Task: estimate the DD-RSH-CAM with spin-orbit coupling result for spinel CdSc₂Se₄.
Answer: calculated band gap E_g 1.56 eV

Q: What does r2SCAN+rVV10 give for CsSm₂AsS₂ [P3̄m1] (remark: 4f moments left out)?
A: The magnetization M is 0.00 Bohr magnetons per atom.

Task: estimate the r2SCAN+rVV10 result for Ba₂MnO₃I [P4/nmm].
Answer: mass density 5.92 g/cm3, formation energy with respect to competing phases 86 meV per atom, atomisation energy per atom 5.08 eV atom⁻¹ and D(E_F) 0.20 per eV per atom

Task: estimate the r2SCAN+rVV10 result for LiLaYTiO₅Cl [P4/nmm].
Answer: shear elastic modulus 47 GPa and modulus of elasticity in tension 123 GPa

Q: What does DFT (r2SCAN) give for the (113) surface of TiZnGa₂ [P4₂/mmc]?
A: The surface energy σ is 1.37 J m⁻².

Q: What does DFT (r2SCAN) give for Nb₂Mn₂FeSi [Cmcm]?
A: The mass density is 7.71 g/cm3, the formation energy with respect to competing phases is 18 meV per atom, the atomisation energy per atom is 5.11 eV atom⁻¹ and the D(E_F) is 0.68 per eV per atom.

Task: estimate the DFT (r2SCAN) result for ZrGeSi [Cmcm].
Answer: average volume per atom 17.5 Å^3/atom

Q: What does DFT (r2SCAN) give for the (102) surface of Y₂Hf₇N₁₀ [C2/m]?
A: The WF is 2.53 eV.

Q: What does r2SCAN (on a learned potential's structures, which DFT didn't relax again where its forces were small, with any size correction from that potential's own relaxations) give for Ba3Sc2Te2O12 [P-4m2] (remark: here with no correction for the supercell's size)?
A: The migration energy E_m of Cu_i along the easiest route is 3.31 eV.

Task: estimate the DFT (r2SCAN) result for Hf5Ti2Sn2N6 [P-6m2].
Answer: mass density 10.87 g/cm3, formation energy with respect to competing phases 58 meV per atom, atomisation energy per atom 6.63 eV atom⁻¹ and D(E_F) 0.33 per eV per atom

Task: estimate the DFT (r2SCAN) result for GdAg7V8O8F32 [P1] (remark: the magnetic order is undecided).
Answer: highest magnetic moment on any atom 6.86 μ_B, saturation magnetization 0.15 T and energy of the lowest non-ferromagnetic order relative to the ferromagnetic state 0.0 meV per magnetic atom

Task: estimate the hybrid DFT (HSE06) result for ordered Ba₀.₅Sr₀.₅O₂ [P2₁/m].
Answer: calculated band gap E_g 5.33 eV

Q: What does r2SCAN+rVV10 give for PbSnGe₂Te₄ [R3m]?
A: The magnetization M is 0.00 Bohr magnetons per atom.

Q: What does r2SCAN+rVV10 give for the (110) surface of Sc₂NiGe₆ [Cmce] (no spin)?
A: The WF is 4.28 eV.

Task: estimate the HSE06 (on a learned potential's structures, which DFT didn't relax again where its forces were small, with any size correction from that potential's own relaxations, and in HSE06's lattice) result for Mg₆Ga₂O₉ [P3̄1m] (ion: Cu, by: interstitial, directions: 1).
Answer: HSE06-calculated migration energy E_m of Cu_i along the easiest route 3.49 eV

Q: What does DFT (r2SCAN) give for LaSi [Cmcm]?
A: The average vacancy-set energy is 1.72 eV.